{"formula": "PNO", "sg": "Cc, monoclinic", "xc": "GW (G₀W₀@r2SCAN)", "calculated max. energy gap near E_F [eV]": 7.631, "calculated energy of the lowest unoccupied state relative to the highest occupied state [eV]": 7.631}
{"formula": "Nb3TiC2Ge2", "sg": "P3m1", "xc": "HISS", "density of states within about 0.4 eV of the Fermi energy [states/eV per atom]": 0.356}
{"formula": "Sn3FeCa", "sg": "I4mm, tetragonal", "xc": "PBEsol+DMFT", "maximum long-time d-shell magnetic moment in the paramagnetic phase [Bohr magnetons]": 0.972, "maximum instantaneous local moment of a d shell [Bohr magnetons]": 1.944}
{"formula": "V2Nb2C3", "sg": "R3m, rhombohedral", "case": "N incorporated on the C sublattice (N_C) (site 1 of 3), sublattice concentration 1/12", "xc": "LDA", "density of states within about 0.4 eV of the Fermi energy [states/eV per atom]": 0.589}